formula & case & method & mean distance from H to 2 Ga neighbours (for the defect's H) [Å] & mean distance from O to 2 Ga neighbours (for the defect's O) [Å] & net spin moment [μB] \\
\hline
GaN & Hᵢ–O_{N} complex, q = 0, point group Cs & DFT (r2SCAN) & 1.703 & 1.928 & 0 \\